r2SCAN+rVV10 run on freestanding (110)-oriented Hf₀.₅Zr₀.₅O₂ thin film 8 cation layers thick, cut from the ferroelectric orthorhombic Pca2_1 phase, polar axis c, Hf and Zr in alternate planes, with 3 × (O added as a peroxide) on each face per 37 Å² cell (remark: not checked against measurements) finished: mean Bader charge of the cations in cation layer 1 from the higher-vacuum-level face = 2.59 e, mean Bader charge of the cations in cation layer 2 from the higher-vacuum-level face = 2.65 e, mean Bader charge of the cations in cation layer 3 from the higher-vacuum-level face = 2.67 e, mean Bader charge of the cations in cation layer 4 from the higher-vacuum-level face = 2.67 e, mean Bader charge of the cations in cation layer 5 from the higher-vacuum-level face = 2.67 e, mean Bader charge of the cations in cation layer 6 from the higher-vacuum-level face = 2.68 e
r2SCAN+rVV10 run on m-ZrO₂ (111) slab in vacuum (P21/c, 5 cation layers), with 4 × (O added as a peroxide) on each face per 49 Å² cell (remark: not checked against measurements) finished: mean QTAIM charge of the cations in cation plane 1 from the surface (top and bottom averaged) = 2.65 e, mean QTAIM charge of the cations in cation plane 2 from the surface (top and bottom averaged) = 2.67 e, mean QTAIM charge of the cations in cation plane 3 from the surface (top and bottom averaged) = 2.68 e
r2SCAN+rVV10 run on a free-standing (-111) film of 5 cation layers cut from monoclinic (P21/c) HfO2, with 4 HF taken up on each face per 44 Å² cell (remark: not checked against measurements) finished: mean QTAIM charge of the cations in cation plane 1 from the surface (top and bottom averaged) = 2.70 e, mean QTAIM charge of the cations in cation plane 2 from the surface (top and bottom averaged) = 2.65 e, mean QTAIM charge of the cations in cation plane 3 from the surface (top and bottom averaged) = 2.66 e